Simulation summary

Crystal & Space group & System & Functional & DFT (RPBE) adsorption energy for N* [eV] \\
\hline
LuOsGe & P-62m & (11-21) surface & RPBE & -0.71 \\
Th2ZrRh3Sn3 & Amm2 & (102) surface & RPBE & -1.27 \\